{"formula": "LaMgCo4", "sg": "P6_3mc, #186", "xc": "DFT-r2SCAN", "net moment [μB per atom]": 1.0}
{"formula": "MnGeIrO6", "sg": "P-421m", "xc": "DFT-r2SCAN", "net moment [μB per atom]": 0.0}